DFT results

Within HSE06 hybrid DFT, the (110) surface of ScAgCuIn [F-43m] (11.5 Å film) is found to have a work function of 4.14 eV. Y2ZnIn (110) [No. 225] (film 7.7 angstroms in thickness) was studied in r²SCAN+SOC, where its work function equals 3.74 eV. Nb7Mo (100) [No. 139] (film 11.5 angstroms in thickness) was studied in r²SCAN+D3(BJ)-ATM, where its work function equals 4.58 eV. ordered In0.2Al0.8P0.2Sb0.8 (100) [No. 82] (film 4.8 angstroms in thickness) was studied in r2SCAN meta-GGA (remark: doubtful), where its work function equals 4.96 eV. Hf3Rh2NiGa3 (10-10) [No. 189] (film 6.1 angstroms in thickness) was studied in SOGGA, where its work function equals 4.00 eV. Within mBEEF, a sheet of ScTe3 is found to have a work function of 4.92 eV. A film with its surfaces parallel to the (110) planes of RuCo2Al (roughly 8 Å in thickness, outermost Al sites occupied by Pt) was studied in HSEsol (remark: doubtful), where its work function equals 5.03 eV. BaPtGe (001) [No. 198] (film 10.1 angstroms in thickness) was studied in DFT (PBEsol), where its work function equals 3.05 eV. The (100) surface of NiAgCu2 [I4/mmm] (3.7 Å film) was studied in WC (remark: doubtful), where its work function equals 4.47 eV. Within HSE03, Y3NiGa3Sn2 (10-10) [No. 189] (film 18.7 angstroms in thickness) is found to have a work function of 3.44 eV. Within r2SCAN meta-GGA, the (001) surface of LaRhIn2 [Cmcm] (4.0 Å film) is found to have a work function of 3.75 eV. Ca3Mg4Y2 (0001) [No. 164] (film 10.2 angstroms in thickness) was studied in MS-B86bl, where its work function equals 2.50 eV. Within DFT (PBEsol), a film with its surfaces parallel to the (001) planes of TiTa2Ge6 (~14 Å thick ({0001} of the parent hexagonal lattice), outermost Ta replaced by Nb) is found to have a work function of 4.20 eV. Within r²SCAN+SOC, Zr4CuAs (101) [No. 124] (film 6.2 angstroms in thickness) is found to have a work function of 3.48 eV. Hf5Fe4Ga (110) [No. 123] (film 8.8 angstroms in thickness) was studied in HSE06 hybrid DFT (remark: doubtful), where its work function equals 4.22 eV. Within DFT (PBEsol), RuCo4Ni2 (100) [No. 107] (film 5.0 angstroms in thickness) (remark: doubtful: the cells may differ in a second way, such as a distortion that only some of them made, so their differences needn't come from the stated change) is found to have a work function of 4.81 eV. Within HSE12s, a film with its surfaces parallel to the (110) planes of TiIrO4 (~9 Å slab cut parallel to {100} of the tetragonal parent structure, with Se occupying the outermost O sites) is found to have a work function of 5.59 eV. Within HSEsol, CaLaNi4Ge2 (11-20) [No. 187] (film 10.2 angstroms in thickness) is found to have a work function of 3.58 eV. Ta8Mo (110) [No. 139] (film 13.9 angstroms in thickness) was studied in SG4, where its work function equals 4.74 eV. The (101) surface of PtTe [P42/mmc] (3.4 Å film) was studied in HSE06 hybrid DFT, where its work function equals 5.73 eV. AuSn3Sb (001) [No. 14] (film 12.0 angstroms in thickness) was studied in DFT (PBEsol), where its work function equals 4.06 eV. Within HSE03, a film with its surfaces parallel to the (010) planes of SrAg2In5 (thickness ≈ 12 Å, indices referred to the ordered cell, Ga substituted for the outermost In) is found to have a work function of 4.14 eV. Within HISS, ScAg8 (110) [No. 139] (film 18.3 angstroms in thickness) is found to have a work function of 4.08 eV. ScSnO2 (11-20) [No. 166] (film 8.0 angstroms in thickness) was studied in MS1 (remark: doubtful), where its work function equals 3.31 eV. PuOsB4 (010) [No. 65] (film 14.1 angstroms in thickness) was studied in DFT (PBEsol) (remark: not the ground state), where its work function equals 3.15 eV. A two-dimensional structure of Nb2CSTe [No. 156] (3L) was studied in optB88-vdW (remark: doubtful), where its work function equals 6.02 eV. TaFeB (10-10) [No. 189] (film 20.5 angstroms in thickness) was studied in vdW-DF-cx, where its work function equals 3.58 eV. Within DFT-LDA, a (010) film of CaY2Te3 (about 9 Å thick, with Mg for the outermost Ca) is found to have a work function of 3.26 eV. Within DFT-LDA, a Nb_Ti center (next to 1 S and 5 Se) in a sheet of ordered Hf0.6Ti0.4S0.8Se1.2 (1-in-4 replacement) is found to have a work function of 5.60 eV. IrNi5 (010) [No. 38] (film 5.1 angstroms in thickness) was studied in DFT (PBEsol), where its work function equals 4.76 eV. Ba2Ca3Ag2 (110) [No. 12] (film 4.2 angstroms in thickness) was studied in r2SCAN meta-GGA, where its work function equals 2.41 eV. Within DFT (PBEsol), Co4PdAl5 (101) [No. 123] (film 11.0 angstroms in thickness) is found to have a work function of 4.16 eV.